Computed values

[HSE06] triclinic Mg₂Cd₂Zn₃S₇ (P1, no. 1): a-axis lattice constant = 3.964 angstrom, b lattice parameter = 5.612 angstrom, lattice constant c = 14.37 angstrom
[r2SCAN] hexagonal InGaO₃, Al_{In} defect, 1 out of 8: a-axis lattice constant = 3.293 angstrom, lattice constant c = 11.97 angstrom, mean dopant–neighbour distance over the 6 closest atoms = 1.988 angstrom, relative change in volume per atom = -2.274 %